Calculated properties

Within PBEsol+DMFT, Rb₂CrCl₂Br₂ in #139 (cell parameters taken from Rb₂MgCl₂Br₂) is found to have a largest lasting moment of a d shell in the paramagnet of 3.941 μB and a largest instantaneous moment of a d shell of 4.002 μB.
Within PBEsol+DMFT, NbW₂CrN₂ in #99 is found to have a largest lasting moment of a d shell in the paramagnet of 0.087 μB, a largest instantaneous moment of a d shell of 1.799 μB and a mass enhancement of the quasiparticles of 1.077.
Within PBEsol+DMFT, MnCo₃Al₂ in #164 is found to have a largest lasting moment of a d shell in the paramagnet of 3.284 μB and a largest instantaneous moment of a d shell of 3.497 μB.
Within PBEsol+DMFT, La2PdZnSb2O2 in P-4m2 is found to have a largest lasting moment of a d shell in the paramagnet of 0.022 μB, a largest instantaneous moment of a d shell of 0.671 μB and a mass enhancement of the quasiparticles of 1.013.